With HSE06, we obtain for an oxygen vacancy close to the interface between amorphous Al$_{2}$O$_{3}$ and (-201) β-Ga$_{2}$O$_{3}$ (0.8 Å into the β-Ga2O3 from interface 2, at a site bonded to 3 Ga, Fermi level at the VBM of β-Ga2O3, against O2 molecules) (remark: one site in one model; includes a wider rearrangement of the stack; not checked against measurements) a formation energy (q = +2) of -1.91 eV.

With r2SCAN on HSE06 geometries, we obtain for an Al interstitial in α-Al$_{2}$O$_{3}$ (space group #167) (charge +2, spin 1/2, about C3 symmetry, nucleus: O with 4 Al at 1.85 to 1.97 Å, 4.34 Å from the atom with the most spin, mean of 3 alike) (remark: this charge is never the stable one; in a test radical the isotropic part was over 25% off the all-electron value) a ¹⁷O hyperfine coupling (A$_{xx}$ + A$_{yy}$ + A$_{zz}$)/3 of -7.87 MHz and a ¹⁷O dipolar hyperfine coupling T (A∥ = a$_{iso}$ + 2T) of -0.67 MHz.